transition-state theory on rev-vdW-DF2//r²SCAN+rVV10 gives benzoic acid adsorbed on amorphous Al2O3 with 7.2 OH per nm² (1.11 nm² cell, gas at 10 Pa) (remark: not checked against measurements; includes a surface proton's move; one patch of a glass that a learned potential made; the slab has a lower form) a log10 of the equilibrium fractional coverage by the intact molecule, ignoring reactions (250 °C) of -1.0.